Computed values

According to MACE-MPA-0 (machine-learned potential), monoclinic SrHfNi₄Si₄ (#12) has a G_Hill of 58.47 GPa and an E_Hill of 151.1 GPa. According to PBE, tetragonal Pb₂ZrNbO₆ (#123) (uniaxial strain ∥ [001]: -2.25%) has an average lateral strain of 0.640 %. At the rev-vdW-DF2 level, trigonal PtGeSb₂Te₅ (#156) ((0001)-plane biaxial strain: -1.5%) shows a strain component in the direction normal to (0001) of 2.109 %. According to LDA, cubic ordered Si₀.₅Sn₀.₅ (#221) has a density of states within about 0.2 eV of the Fermi energy of 0.562 states/eV per atom and a Fermi-surface average of v_F of 13.43 10⁵ m/s.